Calculated properties

[r²SCAN] Zn₉Mn₃Zr [C2/m, no. 12]: shortest Zn–Zn distance = 2.52 angstrom, shortest Mn–Zn bond length = 2.54 angstrom, shortest Zr–Zn bond length = 2.99 angstrom
[r²SCAN] Pd₃MnCa₂Ge₄ [P4̄m2, no. 115]: shortest Pd–Ge bond length = 2.50 angstrom, shortest Mn–Ge bond length = 2.54 angstrom, shortest Ca–Ge bond length = 3.23 angstrom
[r2SCAN+rVV10] InCd₂Cs₃Br₈ [P3̄m1, no. 164]: shortest Cd–Br bond length = 2.52 angstrom, shortest In–Br bond length = 3.07 angstrom, shortest Cs–Br bond length = 3.44 angstrom
[r²SCAN] C15 Mn₂Tb: shortest Mn–Mn distance = 2.77 angstrom, shortest Tb–Mn bond length = 3.25 angstrom
[r2SCAN+U] CoAsO₄ [Imma, no. 74]: shortest As–O bond length = 1.80 angstrom, shortest Co–O bond length = 1.91 angstrom
[r²SCAN] BeFeSi [Fdd2, no. 43]: shortest Fe–Be bond length = 2.27 angstrom, shortest Be–Si bond length = 2.29 angstrom
[r²SCAN] PtPd₆Ti [P4/mmm, no. 123]: shortest Pd–Pd distance = 2.71 angstrom, shortest Ti–Pd bond length = 2.74 angstrom, shortest Pd–Pt bond length = 2.76 angstrom
[r2SCAN+U+rVV10] C₁₄H₃₀CoN₂O₁₆ [P1̄, no. 2]: shortest H–O bond length = 0.97 angstrom, shortest N–H bond length = 1.04 angstrom, shortest H–C bond length = 1.08 angstrom, shortest C–O bond length = 1.24 angstrom, shortest C–C distance = 1.39 angstrom, shortest Co–O bond length = 2.10 angstrom
[r²SCAN] InSc₂YC [P4/mmm, no. 123]: shortest Sc–C bond length = 2.29 angstrom, shortest Y–C bond length = 2.43 angstrom, shortest Y–In bond length = 3.24 angstrom
[r2SCAN+rVV10] C13H13ClN4O7 [P-1]: shortest H–N bond length = 1.02 angstrom, shortest C–H bond length = 1.08 angstrom, shortest C–O bond length = 1.23 angstrom, shortest O–N bond length = 1.23 angstrom, shortest C–N bond length = 1.34 angstrom, shortest C–C distance = 1.38 angstrom
[r²SCAN] Ce₂LiNa₃S₆ [C2/m, no. 12]: shortest Ce–S bond length = 2.72 angstrom, shortest Li–S bond length = 2.81 angstrom, shortest Na–S bond length = 2.86 angstrom
[r²SCAN] Ru₂Y [Fd3̄m, no. 227]: shortest Ru–Ru distance = 2.66 angstrom, shortest Y–Ru bond length = 3.11 angstrom